First-principles data

When an unsupported 8-cation-layer Hf0.5Zr0.5O2 (-101) slab cleaved from the monoclinic P21/c phase (alternating Hf and Zr planes, -3% biaxial strain, clean surfaces) is calculated with PBEsol on r²SCAN+rVV10 geometries (remark: not checked against measurements), the E_surf (mean of both faces, relative to the equally strained crystal) is 1.38 J m-2, the energy with respect to strain-free monoclinic bulk (P21/c) is 408.4 meV per cation, the parent-crystal energy at the film's strain, referenced to the bulk monoclinic P21/c phase at zero strain is 53.8 meV per cation and the abs(E_vac(top face) − E_vac(bottom face)) is 0.00 eV.
When an unsupported 6-cation-layer ZrO2 (010) slab cleaved from the monoclinic P21/c phase (2 N substituted for 3 O, 1× per 27 Å² surface cell on each side) is calculated with PBEsol on r²SCAN+rVV10 geometries (remark: not checked against measurements), the E_surf (mean of both faces, relative to the crystal and free NH3 and H2O at 0 K) is 4.61 J m-2, the energy with respect to the bulk monoclinic (P21/c) phase and isolated NH3 and H2O molecules at 0 K is 1283.7 meV per cation, the reaction energy per 3 O replaced by 2 N in the bare film, consuming NH3 and releasing H2O (negative if favorable) is 5.476 eV and the abs(E_vac(top face) − E_vac(bottom face)) is 0.00 eV.
We ran LDA on r²SCAN+rVV10 geometries on an antipolar o-HfO2 (100) film (Pbca, freestanding, 7 cation layers thick) (Miller indices referred to a 10.0 × 5.2 × 5.0 Å cell, clean surface) (remark: not checked against measurements) and found that its E_surf (mean of both faces) is 2.31 J m-2, its ΔE vs. bulk monoclinic (P21/c) is 571.6 meV per cation, its parent bulk phase energy with the monoclinic (P21/c) bulk set to zero is 28.9 meV per cation and its abs(E_vac(top face) − E_vac(bottom face)) is 0.18 eV.